Compound  Space group  Case  Functional  Calculated band gap [eV]
Hf$_{2}$VC$_{3}$ (110) surface  I4/mmm  film 9.0 angstroms in thickness  HSE12s  0.00